Calculated properties

Calculations on Nb2Te (P4/nmm) with r2SCAN+D3(BJ)-ATM yield an electronic density of states near the Fermi level (within about 0.4 eV) of 0.610 states/eV per atom.
Calculations on orthorhombic NiGe (Pnma) with r²SCAN yield a largest Ni–ligand distance in the first coordination shell of 2.838 angstrom.
Calculations on CsLuO2 (P63/mmc) with MACE-MPA-0 (machine-learned potential) yield a Voigt–Reuss–Hill shear modulus of 49.74 GPa, a Hill-averaged Young's modulus of 125.9 GPa, an elastic constant C11 of 188.8 GPa, an elastic constant C12 of 56.10 GPa, an elastic constant C13 of 37.85 GPa and an elastic constant C33 of 166.5 GPa.
Calculations on AuCu₃Zn₄ (P4/mmm, tetragonal) with GGA-PBEsol yield a K0 of 138 GPa.